| compound | space group | functional | result |
|---|---|---|---|
| Ba2CoWO6 | Fm-3m | r²SCAN+U | shortest W–O bond length 1.93 Å; shortest Co–O bond length 2.13 Å; shortest Ba–O bond length 2.87 Å |
| Ba$_3$Lu$_4$O$_9$ | R3 | DFT (r2SCAN) | shortest Lu–O bond length 2.16 Å; shortest Ba–O bond length 2.69 Å |
| Sr$_2$IrCu | R3m | r²SCAN+rVV10 | shortest Ir–Cu bond length 2.45 Å; shortest Sr–Cu bond length 3.13 Å; shortest Sr–Ir bond length 3.13 Å |
| CoSBr | Pmmn | r²SCAN+rVV10 | shortest Co–S bond length 2.23 Å; shortest Co–Br bond length 2.40 Å |